First-principles data

1. monoclinic Hg₂Zn₃Te₂SSe₂ (Cm, no. 8): Stillinger-Weber (force field) mixing enthalpy with respect to R3m Hg₂Zn₃S₃Se₂ and R3m Hg₂Zn₃Te₃Se₂ 15.67 meV per atom